PtEuBa$_2$O$_6$ [No. 225]
functional: r2SCAN meta-GGA
calculated bandgap: 0.00 eV

Sn$_2$SbSe$_6$ [No. 12]
functional: r2SCAN+rVV10
calculated bandgap: 0.00 eV

CaN$_2$F$_2$ [No. 12]
functional: r2SCAN+rVV10
calculated bandgap: 6.65 eV

Ni$_{15}$O$_{16}$ [No. 166]
functional: r2SCAN+U
calculated bandgap: 0.38 eV

IrLi$_3$Na$_2$O$_6$ [No. 12]
functional: r2SCAN meta-GGA
calculated bandgap: 0.00 eV

Mg$_3$BN$_3$ [No. 176]
functional: HSE06 hybrid DFT
calculated bandgap: 3.20 eV

LaRb$_3$O$_3$ [No. 74]
functional: HSE06 hybrid DFT
calculated bandgap: 2.51 eV

(H$_3$O)Ga(H$_5$O$_2$)F$_5$·2H$_2$O [No. 7]
functional: HSE06 hybrid DFT
calculated bandgap: 7.75 eV

Cs2AgZn2F7 [I4/mmm]
functional: r2SCAN meta-GGA
calculated bandgap: 3.58 eV

MnRb$_3$O$_3$ [No. 14]
functional: HSE06 hybrid DFT
calculated bandgap: 3.00 eV

NiMnBaP$_2$ [No. 119]
functional: HSE06 hybrid DFT
calculated bandgap: 0.00 eV

PdTl$_2$Br$_3$F [No. 38]
functional: HSE06 hybrid DFT
calculated bandgap: 1.61 eV

Tb$_2$Na$_3$SbTe$_6$ [No. 12]
functional: HSE06 hybrid DFT
remark: 4f levels left out
calculated bandgap: 2.26 eV

Ca2PdSn [Amm2]
functional: HSE06 hybrid DFT
calculated bandgap: 0.00 eV

C14H15NO3S [P21]
functional: HSE06 hybrid DFT
calculated bandgap: 3.95 eV

AuCsPSeS$_2$ [No. 12]
functional: HSE06 hybrid DFT
calculated bandgap: 2.38 eV

MgCdZn2Te4 [I-42m]
functional: GW (G₀W₀@r2SCAN)
calculated bandgap: 2.63 eV

CrInBa$_2$Te$_5$ [No. 36]
functional: HSE06 hybrid DFT
calculated bandgap: 0.57 eV

InPrO$_3$ perovskite
functional: HSE06 hybrid DFT
remark: 4f levels left out
calculated bandgap: 4.21 eV

C$_{16}$H$_{13}$NO$_3$S$_2$ [No. 4]
functional: r2SCAN+rVV10
calculated bandgap: 2.69 eV

C$_{14}$H$_{10}$O$_5$ [No. 2]
functional: r2SCAN+rVV10
calculated bandgap: 2.12 eV

ZrHfN [No. 156]
functional: HSE06 hybrid DFT
calculated bandgap: 0.00 eV

KNO [No. 12]
functional: HSE06 hybrid DFT
calculated bandgap: 3.87 eV

PuFeSrO$_6$ [No. 163]
functional: r2SCAN+U
calculated bandgap: 1.60 eV